{"formula": "PdPtSi2", "sg": "P21/m, #11", "xc": "PET-MAD-S 1.6 (machine-learned potential)", "remark": "without LO-TO splitting", "highest-frequency Γ mode without LO–TO splitting [cm⁻¹]": 381}
{"formula": "chalcopyrite AgGaS2(110) slab", "sg": "I-42d, #122", "case": "thickness t = 12.0 Å", "xc": "DFT (PBEsol)", "CBM depth below vacuum [eV]": 4.47}